Calculated properties

Task: estimate the rVV10 result for a 2D sheet of InSe2 in No. 12 (1L nanosheet).
Answer: calculated E_g 0.5 eV

Q: What does hybrid DFT (HSE06) give for an Au2ORb4(010) slab in No. 12 (6.5 Å slab)?
A: The calculated E_g is 2.0 eV.

Q: What does hybrid DFT (HSE06) give for a CuS2Y(100) slab in No. 62 (13.3 Å slab)?
A: The calculated E_g is 2.9 eV.

Task: estimate the hybrid DFT (HSE06) result for an Al5IrNi2Rh2(11-20) slab in No. 160 (6.2 Å slab).
Answer: calculated E_g 0.0 eV